Simulation summary

formula & case & method & remark & result \\
\hline
outward N diffusion at the (111) facet of ferromagnetic Ni & N areal density 2.1 nm⁻², from the energetically preferred site 2.15–4.3 Å below the surface to that in the top 2.15 Å & RPBE + harmonic transition-state theory on rescaled rev-vdW-DF2 geometries and vibrations & the same calculation in rev-vdW-DF2 missed its lab check & decimal logarithm of the rate constant k in reciprocal seconds at 200 °C -3.0; decimal logarithm of the rate constant k in reciprocal seconds at 300 °C -0.2; decimal logarithm of the rate constant k in reciprocal seconds at 400 °C 1.8 \\
migration of the H atom deeper into Ru at its (10-10) surface & at 14.4 H nm⁻² (10 in the cell), for the most weakly bound atom with the others left on the surface: lowest-energy site within 2.15 Å → lowest-energy site 2.15 to 4.3 Å deep, tunneling ignored & r2SCAN+rVV10 + harmonic transition-state theory on rescaled rev-vdW-DF2 geometries and vibrations & not checked against measurements & decimal logarithm of the rate constant k in reciprocal seconds at 200 °C 4.6; decimal logarithm of the rate constant k in reciprocal seconds at 300 °C 6.1; decimal logarithm of the rate constant k in reciprocal seconds at 400 °C 7.1 \\
O out-diffusion at the Cu(111) surface & O coverage 5.9 nm⁻² (3 per cell), least strongly bound atom, lowest-energy site at depth 2.15–4.3 Å → lowest-energy subsurface site at depth ≤ 2.15 Å, others stay on the surface & rev-vdW-DF2 + harmonic transition-state theory & not checked against measurements; metastable, as a structure with another adatom moved lies lower; a lower minimum on the inner side makes the barrier from there higher; the saddle leads to a state with another adatom moved & decimal logarithm of the rate constant k in reciprocal seconds at 200 °C 7.6; decimal logarithm of the rate constant k in reciprocal seconds at 300 °C 8.5; decimal logarithm of the rate constant k in reciprocal seconds at 400 °C 9.1 \\
outdiffusion of fluorine at the ZrSi2(021) surface with Si termination & c < a < b setting, F overlayer of 9.8 nm⁻² (6/cell), least-bound adatom moving from its lowest-energy site at 2.58–5.16 Å depth to its lowest-energy site at ≤ 2.58 Å, the rest remaining on the surface & r2SCAN+rVV10 + harmonic transition-state theory on rescaled rev-vdW-DF2 geometries and vibrations & not checked against measurements; a lower minimum on the inner side makes the barrier from there higher; the saddle leads to a state with another adatom moved & decimal logarithm of the rate constant k in reciprocal seconds at 200 °C 5.2; decimal logarithm of the rate constant k in reciprocal seconds at 300 °C 6.5; decimal logarithm of the rate constant k in reciprocal seconds at 400 °C 7.5 \\
inward migration of oxygen at the Co/Si-terminated (110) surface of CoSi2 & 4.9 at./nm² of adsorbed O (4 per simulation cell), surface-to-subsurface migration of the weakest-bound atom between its most stable sites, final depth up to 2.15 Å, others as surface spectators & BEEF-vdW + harmonic transition-state theory on rescaled rev-vdW-DF2 geometries and vibrations & not checked against measurements & decimal logarithm of the rate constant k in reciprocal seconds at 200 °C -18.3; decimal logarithm of the rate constant k in reciprocal seconds at 300 °C -12.9; decimal logarithm of the rate constant k in reciprocal seconds at 400 °C -9.0 \\
outward O diffusion at NiSi(010) (Ni/Si termination) & with b < a < c, 5.2 O/nm² adsorbed layer (3 per cell), its most weakly bound atom going from the lowest-energy site at depths up to 2.15 Å to the lowest-energy site on the surface, the rest of the layer staying on the surface & RPBE + harmonic transition-state theory on rescaled rev-vdW-DF2 geometries and vibrations & not checked against measurements; a whole plane shifted sideways, so it may depend on the slab's size; metastable, as a structure with a displaced host atom lies lower; a lower route may have been missed & decimal logarithm of the rate constant k in reciprocal seconds at 200 °C 9.8; decimal logarithm of the rate constant k in reciprocal seconds at 300 °C 10.4; decimal logarithm of the rate constant k in reciprocal seconds at 400 °C 10.8 \\
amorphous HfAl2O5 & reaction Hf-O + H2 → Hf-H + H-O of one molecule with one Hf-O bond, at one 2.11 Å bond picked as typical, with the attacked Hf bonded to 7 O, and the leaving O to 2 Al and 1 Hf at angles of 100° and 101° to the bond & transition-state theory on r2SCAN+rVV10 & not checked against measurements; a learned potential made the glass; other bonds change too; may be several orders of magnitude too high; the search is unsure in glasses with a metal; the attacked bond doesn't fully break; no tunnelling or back reaction & log₁₀ k (k in s⁻¹, from the reactant complex, 25 °C) -15.0; lg r at 25 °C (reaction frequency r per bond in s⁻¹, gas uptake equilibrated at 1 bar) -38.8 \\
migration of the H atom deeper into Pd at its (111) surface & most weakly bound H of a 15.1 atoms/nm² adlayer (9 per cell), others left on the surface, from its most stable surface site to the most stable site up to 2.15 Å deep, no tunneling & BEEF-vdW + harmonic transition-state theory on rescaled rev-vdW-DF2 geometries and vibrations & not checked against measurements & decimal logarithm of the rate constant k in reciprocal seconds at 200 °C 8.8; decimal logarithm of the rate constant k in reciprocal seconds at 300 °C 9.5; decimal logarithm of the rate constant k in reciprocal seconds at 400 °C 10.1 \\
F out-diffusion at the W(100) surface & F areal density 1.2 nm⁻², from the energetically preferred site 2.15–4.3 Å below the surface to that in the top 2.15 Å & BEEF-vdW + harmonic transition-state theory on rescaled rev-vdW-DF2 geometries and vibrations & not checked against measurements & decimal logarithm of the rate constant k in reciprocal seconds at 200 °C 12.5; decimal logarithm of the rate constant k in reciprocal seconds at 300 °C 12.6; decimal logarithm of the rate constant k in reciprocal seconds at 400 °C 12.7 \\
outward diffusion of F at the Si-terminated PtSi(011) surface & axes b < a < c, the most weakly bound atom of an adsorbed layer of 5.1 F atoms/nm² (4 per cell), with the others left on the surface, from its most stable site 2.37 to 4.73 Å deep to that up to 2.37 Å deep & r2SCAN+rVV10 + harmonic transition-state theory on rescaled rev-vdW-DF2 geometries and vibrations & not checked against measurements & decimal logarithm of the rate constant k in reciprocal seconds at 200 °C -2.3; decimal logarithm of the rate constant k in reciprocal seconds at 300 °C 0.4; decimal logarithm of the rate constant k in reciprocal seconds at 400 °C 2.2 \\
inward migration of hydrogen at the Si/Ti-terminated (0001) surface of Ti5Si3 & H at 2.1 at./nm², from its strongest binding site on the surface to its strongest within 2.15 Å below it, uncorrected for tunneling & RPBE + harmonic transition-state theory on rescaled rev-vdW-DF2 geometries and vibrations & not checked against measurements & decimal logarithm of the rate constant k in reciprocal seconds at 200 °C 4.7; decimal logarithm of the rate constant k in reciprocal seconds at 300 °C 6.2; decimal logarithm of the rate constant k in reciprocal seconds at 400 °C 7.3 \\
migration of the O atom deeper into Pt at its (111) surface & 5 O adatoms per cell (10.6 per nm²), the least tightly bound one going from its lowest-energy absorbed state up to 2.15 Å deep to the lowest-energy one 2.15–4.3 Å deep, the rest staying on the surface & BEEF-vdW + harmonic transition-state theory on rescaled rev-vdW-DF2 geometries and vibrations & not checked against measurements; the layer reconstructs the surface, and other reconstructions may be lower; the saddle leads to a state with a displaced host atom & decimal logarithm of the rate constant k in reciprocal seconds at 200 °C 3.1; decimal logarithm of the rate constant k in reciprocal seconds at 300 °C 4.8; decimal logarithm of the rate constant k in reciprocal seconds at 400 °C 6.1 \\
outward N diffusion at the Al-terminated (110) surface of γ-TiAl & indices of the four-atom cell, the most weakly bound atom of an adsorbed layer of 4.4 N atoms/nm² (3 per cell), with the others left on the surface, from its most stable site up to 2.15 Å deep to that on the surface & BEEF-vdW + harmonic transition-state theory on rescaled rev-vdW-DF2 geometries and vibrations & not checked against measurements; the shallow and deep sites lie at nearly one depth & decimal logarithm of the rate constant k in reciprocal seconds at 200 °C -4.7; decimal logarithm of the rate constant k in reciprocal seconds at 300 °C -1.6; decimal logarithm of the rate constant k in reciprocal seconds at 400 °C 0.6 \\
amorphous Al2SiO5 & reaction Al-O + H2 → Al-H + H-O of one molecule with one Al-O bond, at one 1.76 Å bond picked as typical, with the attacked Al bonded to 4 O, and the leaving O to 3 Al at angles of 114° and 128° to the bond & transition-state theory on r2SCAN+rVV10 & not checked against measurements; a learned potential made the glass; the search is unsure in glasses with a metal; rough, as the saddle's unstable mode wasn't resolved; the attacked bond doesn't fully break; a higher saddle may lie on the way; no tunnelling or back reaction & log₁₀ k (k in s⁻¹, from the reactant complex, 400 °C) -7.5; lg r at 400 °C (reaction frequency r per bond in s⁻¹, gas uptake equilibrated at 1 bar) -13.3; log₁₀ k (k in s⁻¹, from the reactant complex, 900 °C) 0.5; lg r at 900 °C (reaction frequency r per bond in s⁻¹, gas uptake equilibrated at 1 bar) -5.0 \\
borosilicate glass with four B to 15 Si (modelled as Si30B8O72) & reaction B-O + H2 → B-H + H-O of one molecule with one B-O bond, at one 1.37 Å bond picked for a low transition state, with the attacked B bonded to 3 O, and the leaving O to 1 B and 1 Si at an angle of 125° to the bond & transition-state theory on r2SCAN+rVV10 & not checked against measurements; the glass is a bond-switching model; may be several orders of magnitude too high; the attacked bond doesn't fully break; no tunnelling or back reaction & log₁₀ k (k in s⁻¹, from the reactant complex, 25 °C) -22.3; lg r at 25 °C (reaction frequency r per bond in s⁻¹, gas uptake equilibrated at 1 bar) -25.8 \\
H out-diffusion at the Mo(100) surface & most weakly held atom of an adsorbed H layer, 10.1 atoms per nm² (8 per cell), remainder left on the surface, deeper minimum (2.15–4.3 Å) to shallower minimum (≤ 2.15 Å), both lowest-energy sites, tunneling ignored & rev-vdW-DF2 + harmonic transition-state theory & not checked against measurements & decimal logarithm of the rate constant k in reciprocal seconds at 200 °C 11.1; decimal logarithm of the rate constant k in reciprocal seconds at 300 °C 11.5; decimal logarithm of the rate constant k in reciprocal seconds at 400 °C 11.7 \\
glassy GeSe2 & reaction Ge-Se + HF → Ge-F + H-Se of one molecule with one Ge-Se bond, scission of one 2.4 Å bond chosen for its low-energy product, with 4 Se around the attacked germanium and 2 Ge subtending 79° at the leaving selenium & transition-state theory on r2SCAN+rVV10 & not checked against measurements; a learned potential made the glass; may be several orders of magnitude too high; the highest of 2 saddles; no tunnelling or back reaction & log₁₀ k (k in s⁻¹, from the reactant complex, 25 °C) -6.0; lg r at 25 °C (reaction frequency r per bond in s⁻¹, gas uptake equilibrated at 1 bar) -6.4 \\